## Al1 In2 N1 Sb2 [No. 119]
rSCAN results
formation energy: 0.05 eV/atom

## Be1 Hg4 S5 [No. 82]
DFT-HSE06 results
formation energy: -0.41 eV/atom

## Al1 Ru4 Ta1 [No. 216]
DFT-HSE06 results
formation energy: -0.03 eV/atom

## Mg2HgZnSe4 [P-4m2]
DFT-HSE06 results
remark: doubtful: it includes the strain energy of another functional's geometry
formation energy: -0.99 eV/atom

## Au2 La1 Sn2 [No. 11]
TPSS results
remark: doubtful: it includes the strain energy of another functional's geometry
formation energy: -0.64 eV/atom

## Au1 C2 Sc1 [No. 38]
DFT-HSE06 results
formation energy: 0.37 eV/atom

## S2 Sb2 Te1 [No. 160]
vdW-DF2 results
formation energy: -0.27 eV/atom

## Zr4AsP [Imma]
vdW-DF3-opt2 results
remark: doubtful: it includes the strain energy of another functional's geometry
formation energy: -0.98 eV/atom

## Y3GaAl2N6 [P3m1]
DFT (LDA) results
formation energy: -1.39 eV/atom

## F8 Y2 Zn1 [No. 12]
DFT-r2SCAN results
formation energy: -3.93 eV/atom

## In1 Mg2 N4 Sb1 [No. 31]
DFT (LDA) results
remark: doubtful: it includes the strain energy of another functional's geometry
formation energy: -0.48 eV/atom

## TiSn3O8 [Immm]
MACE-MPA-0+D3(BJ) (machine-learned potential) results
formation energy: -2.23 eV/atom

## Au1 I1 O2 Sr2 [No. 166]
DFT-r2SCAN results
formation energy: -2.13 eV/atom

## Al1 Ca1 Mg1 Zn2 [No. 119]
r²SCAN+D3(BJ)-ATM results
formation energy: -0.24 eV/atom

## Ag1 Cd2 Ga1 [No. 160]
DFT-r2SCAN results
formation energy: 0.03 eV/atom

## Al4 N1 P3 [No. 160]
r²SCAN-L results
formation energy: -0.70 eV/atom

## Mo3 Nb1 Ta2 [No. 38]
PET-OMAD-S (machine-learned potential) results
formation energy: -0.09 eV/atom

## Cd8S3SeTe4 [P3m1]
BLYP results
remark: doubtful: it includes the strain energy of another functional's geometry
formation energy: -0.54 eV/atom

## Co4 Mn3 Sn1 [No. 139]
DFT-r2SCAN results
formation energy: -0.14 eV/atom

## H4 Lu1 Y1 [No. 129], (2+2) SL
DFT-PBEsol results
formation energy: -0.77 eV/atom

## Cd5 Hg1 S4 Te2 [No. 1]
WC results
remark: doubtful: it includes the strain energy of another functional's geometry
formation energy: -0.44 eV/atom

## Ag2 Au1 Cl6 K3 [No. 12]
DFT-PBEsol results
formation energy: -1.13 eV/atom

## Au1 Mg3 Zn2 [No. 123]
DFT-HSE06 results
remark: doubtful: it includes the strain energy of another functional's geometry
formation energy: -0.24 eV/atom

## ordered Cs0.25Rb0.25Li0.5Br [No. 38]
PET-OMat-S (machine-learned potential) results
formation energy: -1.79 eV/atom